First-principles data

r2SCAN+rVV10 run on ScYLa2Se6 (P2_1/c), evaluated at temperature T = 300 K finished: κ_ph ∥ a = 1.2 W/mK, κ_L along b = 1.6 W/mK, κ_ph ∥ c = 1.3 W/mK
r2SCAN+U run on VTiO4 (Cm) finished: phonon free energy at 50 K = 74 meV/atom, phonon free energy at 100 K = 74 meV/atom, phonon free energy at 200 K = 67 meV/atom, phonon free energy at 298 K = 54 meV/atom, phonon free energy at 600 K = -21 meV/atom, phonon free energy at 1000 K = -175 meV/atom
r2SCAN + spin-orbit coupling run on KAl(BH4)4 (Fddd), electrons finished: Seebeck coefficient S at T = 600 K and doping concentration 1e+18 cm⁻³ = -714 μV/K, Seebeck coefficient S at T = 600 K and doping concentration 1e+19 cm⁻³ = -516 μV/K, Seebeck coefficient S at T = 600 K and doping concentration 1e+20 cm⁻³ = -320 μV/K, Seebeck coefficient S at T = 600 K and doping concentration 1e+21 cm⁻³ = -136 μV/K
HSE06 + spin-orbit coupling run on BiBaNa (P-62m), electrons finished: Seebeck coefficient S at T = 300 K and doping concentration 1e+18 cm⁻³ = -174 μV/K, Seebeck coefficient S at T = 300 K and doping concentration 1e+19 cm⁻³ = -58 μV/K, Seebeck coefficient S at T = 300 K and doping concentration 1e+20 cm⁻³ = -51 μV/K
HSE06 + spin-orbit coupling run on PdLi2O2 (Immm), electrons finished: Seebeck coefficient S at T = 300 K and doping concentration 1e+18 cm⁻³ = -582 μV/K, Seebeck coefficient S at T = 300 K and doping concentration 1e+19 cm⁻³ = -385 μV/K, Seebeck coefficient S at T = 300 K and doping concentration 1e+20 cm⁻³ = -197 μV/K, Seebeck coefficient S at T = 300 K and doping concentration 1e+21 cm⁻³ = -64 μV/K
r2SCAN run on Cd2Ba (Imma) finished: energy below which phonons contribute half of the electrical resistivity at 77 K = 6.5 meV
r2SCAN+rVV10 run on rock-salt CaTe (Fm-3m), at 600 K finished: frequency at 50% cumulative lattice thermal conductivity for 100 nm grains = 67 cm⁻¹, frequency at 90% cumulative lattice thermal conductivity for 100 nm grains = 99 cm⁻¹
r2SCAN run on HoKRb2F6 (P2_1/c) finished: maximum phonon frequency = 480 cm⁻¹, phonon band center = 179 cm⁻¹, θ_D (from mean phonon frequency) = 343 K, maximum phonon gap = 128 cm⁻¹, zero-point energy = 33.3 meV/atom, specific isochoric heat capacity c_v at T = 298 K = 0.469 J/g·K
r2SCAN+U run on MoV2CrO6 (R3) finished: maximum phonon frequency = 674 cm⁻¹, frequency of the uppermost LO branch as q → 0 = 666 cm⁻¹, phonon band center = 385 cm⁻¹, θ_D (from mean phonon frequency) = 738 K, maximum phonon gap = 17 cm⁻¹, zero-point energy = 71.6 meV/atom
r2SCAN run on Sr2Zr7O16 (R-3) finished: rms atomic displacement of strontium per Cartesian direction at 298 K = 0.072 Å, rms atomic displacement of zirconium per Cartesian direction at 298 K = 0.057 Å, rms atomic displacement of oxygen per Cartesian direction at 298 K = 0.073 Å
r2SCAN + spin-orbit coupling run on YbPo (Fm-3m), electrons (remark: The undoped crystal's own electrons and holes change the coefficient by 10 μV/K or more up to 10²⁰ per cm³ at 300 K, up to 10²¹ at 600 K and up to 10²¹ at 900 K, and the second set's often at heavier doping and lower temperature too. Those values hang on the overlap, and on giving electrons and holes the same relaxation time. r2SCAN can close a real gap. HSE06 gives these bands a gap of 0.45 eV) finished: maximum PF/τ at 300 K = 16 ×10¹⁰ W/(m K² s), maximum PF/τ at 600 K = 37 ×10¹⁰ W/(m K² s), maximum PF/τ at 900 K = 58 ×10¹⁰ W/(m K² s)
r2SCAN run on ZnCaSrP2 (Cmc2_1), evaluated at temperature T = 300 K finished: κ_L along a in a single 100 nm grain = 2.9 W/mK, lattice contribution to the thermal conductivity along b within one grain of size 100 nm = 1.6 W/mK, c-axis lattice thermal conductivity of a single 100 nm grain = 2.0 W/mK
r2SCAN+rVV10 run on SrCuInTe3 (P21/m), at 300 K finished: κ_ph = 1.0 W/mK, isotopically pure lattice thermal conductivity = 1.0 W/mK, lattice thermal conductivity including grain-boundary scattering (100 nm grains) = 0.83 W/mK, lattice thermal diffusivity = 0.76 mm²/s, C_V = 1.36 MJ/(m³ K), heat-capacity-weighted anharmonic phonon linewidth as a percentage of frequency = 4.5
r2SCAN+rVV10 run on zirconium(IV) selenide (P6_3mc) finished: avg. on-site spring constant k of Zr = 142 N/m, avg. on-site spring constant k of Se = 112 N/m
r2SCAN+rVV10 run on AgCrTe2 (R3m) finished: rms displacement of Ag along c at 298 K = 0.106 Å, rms vibrational amplitude of silver in a direction perpendicular to c at 298 K = 0.200 Å, rms displacement of Cr along c at 298 K = 0.103 Å, rms vibrational amplitude of chromium in a direction perpendicular to c at 298 K = 0.096 Å, rms displacement of Te along c at 298 K = 0.105 Å, rms vibrational amplitude of tellurium in a direction perpendicular to c at 298 K = 0.103 Å
r2SCAN run on wolframite-type scandium orthoniobate, evaluated at temperature T = 600 K finished: κ_ph ∥ a = 4.6 W/mK, κ_L along b = 3.1 W/mK, κ_ph ∥ c = 5.4 W/mK